Simulation summary

crystal  symmetry  case  theory  remark  result  expt.
Cu<sub>3</sub>W<sub>2</sub>Mo<sub>2</sub>YO<sub>12</sub>  C2/m  -  PBEsol  doubtful  cell volume per atom 10.6 Å³/atom  -
Al7P4Sb3  R3  Bi substituting for Sb, 1 in 12  HSE06  -  calculated widest band gap in the vicinity of the Fermi level 1.838 eV; calculated energy of the lowest unoccupied state relative to the highest occupied state 1.838 eV  -
Sn4GeS5Se5  -  neutral S vacancy (site 1 of 5) in a sheet, 30-atom cell  r2SCAN  doubtful  electron work function 5.46 eV  -
Zn<sub>4</sub>CuIr<sub>3</sub>  I4/mmm  -  PBEsol  -  calculated band-gap energy 0.00 eV  -
BiSn<sub>3</sub>Rh<sub>4</sub>Sr<sub>2</sub>  P-4m2  neutral V<sub>Sr</sub> center, 30-atom cell, from the pure elements  HSE06  doubtful: it includes the strain energy of another functional's geometry  formation energy 3.45 eV  -
ordered Ta<sub>0.5</sub>Nb<sub>1.5</sub>C  Pmn2<sub>1</sub>  -  PET-OMat-S (machine-learned potential)  -  cell volume per atom 14.2 Å³/atom  -
ZrYGe  P4/nmm  -  HSE06  -  average DOS within approximately ±0.2 eV of the Fermi level 0.510 states/eV per atom  -
Zr2TiNbN4  P4mm  (110) surface, 6.7 Å film  HSE06  doubtful  electron work function 2.29 eV  -
NbS2Br2  -  Te substituting for Br in a sheet, 1 in 12  r2SCAN+D3(BJ)-ATM  doubtful  calculated widest band gap in the vicinity of the Fermi level 0.994 eV  -
A-type Gd<sub>2</sub>O<sub>3</sub>(11-20) slab  -  3.7 Å film  HSE06  -  electron affinity χ 1.40 eV  Gd2O3 (Ia-3): electron affinity = 2.5 eV
AlGaBAs<sub>3</sub>  Cm  -  WC  -  direction-averaged hole mass m<sub>h</sub> (harmonic mean) 0.170 mₑ  -
BiIn<sub>2</sub>Se<sub>4</sub>  Imma  Ge<sub>In</sub> center (6-fold site), 1 in 8  HSE06  -  substitutional energy 0.59 eV  -
ordered HfTa<sub>0.5</sub>Nb<sub>1.5</sub>C<sub>3</sub>  P-3m1  neutral V<sub>C</sub> center (next to 3 Hf and 3 Nb), 48-atom cell  r2SCAN+SOC  -  average DOS within approximately ±0.4 eV of the Fermi level 0.304 states/eV per atom  -
chalcostibite CuSbS<sub>2</sub>  -  Si<sub>S</sub> center (3-fold site), 1 in 16  PBEsol  doubtful  substitutional energy 2.12 eV  -
In<sub>2</sub>La<sub>6</sub>CO  Fm-3m  Sc<sub>In</sub> center, 1 in 8  r2SCAN  -  average DOS within approximately ±0.4 eV of the Fermi level 0.660 states/eV per atom  -
Al<sub>4</sub>AgCo<sub>2</sub>  R3m  -  PBEsol  -  cell volume per atom 13.9 Å³/atom  -